DFT results

- Ca2Zr3O8 [C2/m]: LDA (remark: doubtful: it includes the strain energy of another functional's geometry) heat of formation -3.76 eV atom⁻¹
- Cu3Au-type MnPt₃, Ga atom occupying a Pt lattice site (GaPt), 1 out of 24: r2SCAN energy of substitution -1.01 eV
- monoclinic MgAl₆HfN₈ [C2/m], S atom occupying a N lattice site (SN) (site 2 of 4), 1 out of 16: r2SCAN (remark: doubtful) energy of substitution 4.06 eV
- trigonal Rh₂Pt₇ [P3̄1m]: PET-MAD-S 1.6 (machine-learned potential) arithmetic mean of the Voigt and Reuss shear moduli 59.14 GPa, Young's modulus E in the Hill approximation 163.0 GPa, C11 305.5 GPa, C12 186.2 GPa, C13 177.0 GPa, C33 321.4 GPa
- monoclinic Na₂GeHfSe₄ [P2/m], neutral antisite Ge on the Hf sublattice (GeHf), 32-atom supercell: r2SCAN mean outward relaxation of the nearest neighbours around the defect 0.113 Å, max. displacement of host atoms 0.151 Å
- BaMg6Sn2 [P4/mmm], Ag substituting for Mg (14-fold site), 1 in 24: HSE06 energy of substitution -0.21 eV
- triclinic Sc₆P₂S₃O [P1̄], Se atom occupying a P lattice site (SeP), 1 out of 6: r2SCAN average DOS within approximately ±0.4 eV of the Fermi level 0.407 states/eV per atom
- monoclinic Rb₃KCu₂P₂ [Pm], neutral Rb vacancy defect (VRb) (site 3 of 3), 32-atom supercell: PBEsol0 computed largest energy gap near the Fermi level 1.446 eV, largest on-site spin moment 0.106 Bohr magnetons
- Ba2AgO6I [R-3], neutral Ba vacancy, 40-atom cell: r2SCAN mean outward relaxation of the nearest neighbours around the defect 0.179 Å, max. displacement of host atoms 0.318 Å
- 3R-CuCNS, In atom occupying a Cu lattice site (InCu), 1 out of 8: r2SCAN (remark: doubtful: the cell isn't fully relaxed) computed largest energy gap near the Fermi level 2.377 eV, computed gap between the highest occupied and lowest unoccupied levels 2.377 eV; vs experiment: CuCNS (β, R3m): optical gap = 3.6 eV (p-type, absorption edge at 345 nm, diffuse reflectance)
- Ag9Ga2Sn [P4/mmm], Pd substituting for Ag (site 2 of 4), 1 in 18: PET-OMAD-S (machine-learned potential) energy of substitution -0.71 eV
- Co2NiCu [P3m1], (11-20) surface, 4.9 Å film: PBEsol surface energy 2.66 J/m2
- rhombohedral CdB₂GeO₆ [R3̄], Be atom occupying a B lattice site (BeB), 1 out of 8: PBEsol energy of substitution 2.62 eV
- trigonal InAl₃As₄ (112̄0) [P3m1], film thickness 4.1 Å: N12-SX computed minimum direct band gap 2.800 eV
- tetragonal CaCo₂Sn₂ (100) [I4/mmm], film thickness 6.3 Å: r2SCAN magnetic moment 0.71 μ_B/atom
- triclinic SrCaAg₂O₄ [P1̄]: SevenNet-l3i5 (machine-learned potential) average volume per atom 15.0 Å^3/atom
- IrBiSb [P-1], neutral Sb-on-Bi antisite, 36-atom cell, from the pure elements: MS1 (remark: doubtful: it includes the strain energy of another functional's geometry) defect formation enthalpy ΔH_f -0.48 eV
- monoclinic HfTi₃O₈ [Cm], neutral O vacancy defect (VO) (site 1 of 8), 36-atom supercell: OFR2 (remark: doubtful: the moment doesn't fit the electron count, so bands are partly filled on this k-mesh) computed largest energy gap near the Fermi level 2.644 eV, computed gap between the highest occupied and lowest unoccupied levels 0.000 eV
- trigonal Cs₂ThI₆ (101̄0) [P3̄m1], film thickness 7.2 Å: HSE06 computed minimum direct band gap 4.188 eV
- tetragonal Li₂TlAsS₄ [I4̄2m]: SCAN0 average volume per atom 22.3 Å^3/atom
- orthorhombic NbMoAg₂Al₄ [Pmm2], Cu atom occupying an Ag lattice site (CuAg) (next to 2 Ag, 6 Al, 2 Mo and 2 Nb), 1 out of 8: PBEsol average DOS within approximately ±0.4 eV of the Fermi level 0.645 states/eV per atom
- Li2MgI4 [Cmmm], neutral I-on-Mg antisite, 42-atom cell, from the pure elements: r2SCAN defect formation enthalpy ΔH_f 5.44 eV
- MgNbCo₂, (110) slab, thickness ~11 Å, Ga replacing the outermost Mg atoms: HSE06 (remark: doubtful) workfunction 4.19 eV
- monoclinic SnSi₃Ge₂C₂ [Pm]: PBEsol average volume per atom 15.5 Å^3/atom